Simulation summary

* Sc2CF2, sheet: PBEsol computed widest band gap in the vicinity of the Fermi level 0.952 eV, computed ε(lowest unoccupied) − ε(highest occupied) 0.952 eV
* MnNi3Zn2 intermetallic [P-3m1], (10-10) surface, 3.5 Å thick film: HSE06 density of states within about 0.2 eV of the Fermi energy 0.236 states/eV per atom, spin polarization P close to the Fermi level -24.27 %
* indium gallium aluminum arsenide In3Ga2AlAs6 [Pmm2], neutral Al antisite on the Ga site (Al_Ga), 24-atom simulation cell: HSE06 computed widest band gap in the vicinity of the Fermi level 1.080 eV, computed ε(lowest unoccupied) − ε(highest occupied) 1.080 eV
* barium copper arsenide BaCuAs [P213], (001) surface, 16.5 Å thick film: HSEsol computed lowest direct band-gap energy E_dir 1.490 eV
* Ta3VPt4 intermetallic [Fmm2]: HSE06 cell volume per atom 15.7 A^3/atom
* TaW4 intermetallic [I4/m], (100) surface, 10.7 Å thick film: HSE06 density of states within about 0.2 eV of the Fermi energy 0.571 states/eV per atom
* calcium platinum hydride CaPtH4 [Immm], (001) surface, 10.2 Å thick film: TM EA 4.49 eV
* ZrRuSb [F-43m], (110) surface, 11.1 Å film: TM (remark: doubtful: it includes the strain energy of another functional's geometry) surface formation energy 1.67 J m⁻²
* NbIr3 [Pm-3m]: HSE06 (remark: doubtful: it includes the strain energy of another functional's geometry) formation energy per atom -0.78 eV per atom
* HfAgZn14 intermetallic [Amm2]: r2SCAN density of states within about 0.4 eV of the Fermi energy 0.281 states/eV per atom
* YPd2Sn intermetallic [P63/mmc]: HISS density of states within about 0.2 eV of the Fermi energy 0.366 states/eV per atom
* FrCdCl3 [Pm-3m], neutral Fr vacancy, 40-atom cell: r2SCAN (remark: doubtful) net spin magnetization integrated over the cell 1 μ_B
* hafnium titanium arsenide Hf3TiAs4 [P3m1]: PBEsol (remark: without LO-TO splitting) ω_max(Γ) 288 cm-1
* Ag3AuSe2 [I4132], Hg substituting for Au, 1 in 4: mBEEF computed ε(lowest unoccupied) − ε(highest occupied) 0.000 eV
* silver indium telluride AgInTe4 [P-1]: r2SCAN lattice constant a 4.304 Å, b 6.833 Å, c 7.341 Å, D_calc 6.625 g/cm3, mean nearest-neighbor separation 2.787 Å, mean interatomic distance between silver and its 6 nearest neighbouring atoms 2.992 Å
* BaSr2Pb2Nb4O15 [P3m1]: MACE-MPA-0 (machine-learned potential) max. Γ phonon freq. (computed cell) 816.8 cm-1
* monoclinic Ag2CO3, Mo on the Ag site (Mo_Ag), 1 of 12 replaced: r2SCAN (remark: doubtful) maximum local spin moment 2.409 μ_B
* zirconium oxide Zr2O [P-3m1], (11-20) surface, 6.5 Å thick film: HSE06 (remark: doubtful: it includes the strain energy of another functional's geometry) surface formation energy 1.96 J m⁻²
* In7GaSe5S3 [P3m1]: HSE06+D3(BJ) computed widest band gap in the vicinity of the Fermi level 1.124 eV, computed ε(lowest unoccupied) − ε(highest occupied) 1.124 eV
* Ag2CuAl2 intermetallic [R3m], neutral Ag vacancy defect (Vac_Ag) (next to 9 Ag and 3 Cu), relative to the pure elements, supercell of 35 atoms: HSE06 (remark: doubtful: it includes the strain energy of another functional's geometry) formation energy 0.91 eV
* zinc titanium oxide Zn2TiO4 [P4322], Sn on the Zn site (Sn_Zn) (6-fold site), 1 of 8 replaced: r2SCAN+rVV10 substitution energy 2.09 eV
* FrSbO3 [P-1]: r2SCAN+D3(BJ)-ATM (remark: doubtful: it relaxed to a cell whose proportions differ from the given one's by over 8%) computed widest band gap in the vicinity of the Fermi level 3.212 eV, computed ε(lowest unoccupied) − ε(highest occupied) 3.212 eV
* AgBi2SbTe4 [I4/mmm]: MACE-MPA-0 (machine-learned potential) B0 40 GPa
* TaNi8 intermetallic [I4/mmm], Au on the Ni site (Au_Ni) (next to 11 Ni and 1 Ta), 1 of 24 replaced: PBEsol+DMFT largest persistent d-electron local moment in the paramagnet 0.184 μ_B, maximum instantaneous local moment of a d shell 1.032 μ_B